DFT results

## Ba5Sr4In4 [I4/m]
DFT (r2SCAN) results
ρ_calc: 4.39 g/cm^3

## Tl2TeBr6 [P4/mnc]
r2SCAN+rVV10 results
ρ_calc: 5.79 g/cm^3

## Pu [P63/mmc]
DFT (r2SCAN) results
ρ_calc: 16 g/cm^3
observed: Pu (α, monoclinic, P21/m): density = 19.81 g/cm³ (293 K)

## Pd2CuIn [Fm-3m]
DFT (r2SCAN) results
remark: elastically unstable
ρ_calc: 10.6 g/cm^3

## SrCa3(CO3)4 [R32]
DFT (r2SCAN) results
ρ_calc: 2.86 g/cm^3

## Ba4CaAg [P4/mmm]
DFT (r2SCAN) results
ρ_calc: 3.77 g/cm^3

## Fr2NaPuAt6 [Fm-3m]
r2SCAN+rVV10 results
ρ_calc: 6.59 g/cm^3
ΔHf (incl. SOC): -1.207 eV/atom

## LaCo2Ge2 [P4/nmm]
DFT (r2SCAN) results
ρ_calc: 7.80 g/cm^3

## La5V3O7Se6 [Pmmn]
DFT (r2SCAN) results
ρ_calc: 6.34 g/cm^3

## Yb2Cu3(TeO3)4Cl4 [P-1]
r2SCAN+U+rVV10 results
ρ_calc: 5.91 g/cm^3
ΔHf (incl. SOC): -1.599 eV/atom

## Fe4Ni5 [Immm]
DFT (r2SCAN) results
ρ_calc: 8.49 g/cm^3

## Ag2AsSe2S [Cmc21]
r2SCAN+rVV10 results
ρ_calc: 5.47 g/cm^3